DFT results

Ba4CaAl5Sn in No. 187, neutral Vac(Al) center (3-fold site), supercell size: 33 atoms by r2SCAN meta-GGA (remark: doubtful: the average over energy may be far from the value at the Fermi level itself, and can even change the other way) → density of states N(E) averaged over approximately EF ± 0.4 eV 0.330 states/eV per atom
Nb5Pd4Au(110) in No. 123, film thickness 5.9 Å by HISS → density of states N(E) averaged over approximately EF ± 0.2 eV 0.641 states/eV per atom
MgPtNiAl in No. 216, neutral Al(Ni) center, 32-atom supercell, elemental reference states by MACE-MPA-0 (machine-learned potential) → defect formation enthalpy ΔHf 1.0 eV
Sc7AlN8 in No. 47, P(N) center (site 1 of 4), 1 out of 16 by HSE06 hybrid DFT → ΔE_sub 3.0 eV
Na2PbMnBr6 in R3, neutral Na vacancy (site 2 of 2), 30-atom cell, from the pure elements by DFT (PBEsol) → defect formation enthalpy ΔHf 3.1 eV
TiCo2Al5 in I4/mmm, neutral Co-on-Al antisite (12-fold site), 32-atom cell, from the pure elements by vdW-DF2 (remark: doubtful: it includes the strain energy of another functional's geometry) → defect formation enthalpy ΔHf 0.3 eV
Ti6N5 in C2/m by PET-MAD-S 1.6 (machine-learned potential) → B0 221 GPa
MnCr2TeO8 in No. 65, neutral Te(Cr) center, supercell size: 24 atoms by r2SCAN meta-GGA (remark: not the ground state) → density of states N(E) averaged over approximately EF ± 0.4 eV 0.185 states/eV per atom, spin polarization near EF 37.07 %, net μ_spin per cell 13.1 Bohr magnetons, max. atomic spin moment ms 2.701 Bohr magnetons
Ba2Ag(10-10) in No. 164, film thickness 4.1 Å by r2SCAN+SOC → density of states N(E) averaged over approximately EF ± 0.2 eV 1.858 states/eV per atom
BaPdP(110) in No. 109, film thickness 12.4 Å by DFT (PBEsol) → calculated bandgap energy 0.0 eV
NiCu5Al2 in No. 123, neutral Ni(Cu) center (next to 4 Al and 8 Cu), supercell size: 32 atoms by r2SCAN meta-GGA → density of states N(E) averaged over approximately EF ± 0.4 eV 0.377 states/eV per atom
RbSnBi in No. 186, Ba(Rb) center, 1 out of 8 by r2SCAN meta-GGA → a-axis lattice constant 4.628 angstrom, c lattice constant 13.32 angstrom, avg. dopant–NN distance (7 neighbors) 3.719 angstrom, volume change per atom -0.095 %
MoAl2(001) in No. 63, film thickness 7.3 Å by DFT-LDA (remark: doubtful: it includes the strain energy of another functional's geometry) → surface energy γ 2.5 J/m²
CaMgP2Se6 in No. 146, 2D sheet, 3 ML by r2SCAN+D3(BJ) → harmonic mean of the directional hole effective masses 0.850 m_0
Mg4RhCu in No. 97 by r2SCAN meta-GGA → formation energy per atom -0.3 eV per atom
VPt4(101) in No. 87, film thickness 9.8 Å by HSE06 hybrid DFT → density of states N(E) averaged over approximately EF ± 0.2 eV 0.615 states/eV per atom
Ta5V2C7 in No. 166 by r2SCAN+SOC → formation energy per atom -0.7 eV per atom
ScGa2CrO6 in R3 by mBJ → max. atomic spin moment ms 2.750 Bohr magnetons
Hf4Zr2AlAs2 in No. 38 by PET-OMat-S (machine-learned potential) → B0 123 GPa
CuS2C2O6F6 in No. 2 by r2SCAN+D3(BJ) (remark: doubtful) → electron effective mass 5.50 m_0
CdSn4Se5(100) in No. 87, film thickness 9.3 Å by HSE06 hybrid DFT (remark: doubtful: the cells may differ in a second way, such as a distortion that only some of them made, so their differences needn't come from the stated change) → calculated bandgap energy 1.2 eV
Au2AgIn2Sn in No. 115, Ni(Au) center, 1 out of 8 by HSE06 hybrid DFT → density of states N(E) averaged over approximately EF ± 0.4 eV 0.327 states/eV per atom
Ta6Mo in No. 139 by HSE06 hybrid DFT (remark: doubtful: it includes the strain energy of another functional's geometry) → formation energy per atom -0.1 eV per atom
PdAg in No. 187 by r2SCAN-L → volume per atom 16 Å³/atom